At the LAK level, Ba3HfO9Ti2 in Pmm2, No. 25 (under biaxial strain of +1.6% in the (001) plane, other dimensions fixed) (remark: doubtful) shows a hole conductivity effective mass (directional harmonic mean) of 1.348 m_0.
According to LAK, Ge2Si in P3m1 (+1.5% uniaxial strain along [11-20]) has a hole conductivity effective mass (directional harmonic mean) of 0.135 m_0.
According to GGA-PBEsol, alpha-quartz-type iron(III) phosphate (-1.5% equibiaxial strain in (11-20)) (remark: not the ground state; doubtful: the result may have an error that comes from the set-up or the analysis) has a hole conductivity effective mass (directional harmonic mean) of 3.844 m_0.
At the r²SCAN+rVV10 level, F6Pb2Zn in I4/mmm, No. 139 (at a pressure of 5 GPa) shows a hole conductivity effective mass (directional harmonic mean) of 1.155 m_0.
At the GLLB-SC level, Cd3Se2Te2Zn in Amm2, No. 38 (uniaxially strained by -1.2% along [001]) shows a hole conductivity effective mass (directional harmonic mean) of 0.210 m_0.
At the GGA-PBEsol level, MgPb4S3Se2 in Cm, No. 8 (under +4.5% shear between [001] and [010]) shows a hole conductivity effective mass (directional harmonic mean) of 0.216 m_0.
According to GFN1-xTB (tight binding), SnSi11 in Cm (-2.25% uniaxial strain along [001]) has a hole conductivity effective mass (directional harmonic mean) of 0.268 m_0, an energy difference ΔE with respect to the unstrained lattice of 4.355 meV per atom and a σ (uniaxial, tension positive) of -2.752 GPa.
According to GGA-PBEsol, GeSi6 in R3m, No. 160 (-1% equibiaxial strain in (0001)) has a hole conductivity effective mass (directional harmonic mean) of 0.210 m_0, an energy difference ΔE with respect to the unstrained lattice of 2.591 meV per atom and a mean in-plane stress σ∥ (positive = tensile) of -2.105 GPa.
According to r²SCAN, GeN2Sn in Ima2, No. 46 (-1.5% equibiaxial strain in (001)) has a hole conductivity effective mass (directional harmonic mean) of 0.567 m_0, an energy difference ΔE with respect to the unstrained lattice of 5.427 meV per atom and a mean in-plane stress σ∥ (positive = tensile) of -3.966 GPa.
According to GGA-PBE, Ge2N4Si in Cc, No. 9 (remark: doubtful) has a hole conductivity effective mass (directional harmonic mean) of 1.325 m_0.
According to GGA-PBEsol, I2KTl in P-3m1, No. 164 has a hole conductivity effective mass (directional harmonic mean) of 1.069 m_0, an arithmetic mean of the Voigt and Reuss shear moduli of 5.80 GPa, a VRH Young's modulus of 15.43 GPa, an elastic modulus C11 of 18.85 GPa and an elastic modulus C12 of 12.70 GPa.
At the GGA-PBEsol level, Hf2NiPtSn2 in R3m, No. 160 shows a hole conductivity effective mass (directional harmonic mean) of 0.521 m_0.
At the GGA-PBEsol level, cesium sodium lanthanum chloride (Cs2NaLaCl6) in P4/mmm, No. 123 (at a pressure of 8 GPa) (remark: doubtful) shows a hole conductivity effective mass (directional harmonic mean) of 3.337 m_0.
According to RPBE+D3, CNa2SeZn2 in P4mm, No. 99 (uniaxially strained by -2.4% along [001]) has a hole conductivity effective mass (directional harmonic mean) of 0.835 m_0.
At the PBE+D3(BJ) level, BrPTi in P3m1, No. 156 shows a hole conductivity effective mass (directional harmonic mean) of 1.214 m_0, an arithmetic mean of the Voigt and Reuss shear moduli of 26.31 GPa, a VRH Young's modulus of 63.63 GPa, an elastic modulus C11 of 112.8 GPa and an elastic modulus C12 of 22.69 GPa.
At the DFT-LDA level, BIn2N4Sc in P3m1, No. 156 shows a hole conductivity effective mass (directional harmonic mean) of 0.709 m_0.
According to rSCAN, argutite (germanium oxide) (uniaxially strained by +2% along [001]) has a hole conductivity effective mass (directional harmonic mean) of 1.318 m_0, an energy difference ΔE with respect to the unstrained lattice of 5.022 meV per atom and a σ (uniaxial, tension positive) of 8.811 GPa.
At the DFT-LDA level, a free-standing 2D crystal of Mo2S3Se (uniaxial Δa/a0 = -2.4%, with a the shortest lattice vector) shows a hole conductivity effective mass (directional harmonic mean) of 0.639 m_0.
At the GGA-PBE level, KLiTa2O6 in R3 (remark: doubtful) shows a hole conductivity effective mass (directional harmonic mean) of 2.464 m_0.
According to r²SCAN, InN6Sc5 in P2/m, No. 10 (uniaxially strained by -1% along [010]) has a hole conductivity effective mass (directional harmonic mean) of 0.442 m_0, an energy difference ΔE with respect to the unstrained lattice of 1.430 meV per atom and a σ (uniaxial, tension positive) of -3.983 GPa.
According to DFT-LDA, AlGaIn2O6 in R3, No. 146 (under +1.5% shear between [1-100] and [0001]) (remark: doubtful) has a hole conductivity effective mass (directional harmonic mean) of 1.545 m_0.
According to PBE+U, Li2GeWO6 in P4/m (remark: doubtful) has a hole conductivity effective mass (directional harmonic mean) of 1.961 m_0.
According to LAK, ZrSi2O6 in C222 (at 3 GPa) (remark: doubtful) has a hole conductivity effective mass (directional harmonic mean) of 1.824 m_0.
According to DFT-LDA, PtS4Zr in P3m1, No. 156 (remark: doubtful: the gap is so narrow that the bands may be inverted) has a hole conductivity effective mass (directional harmonic mean) of 0.771 m_0.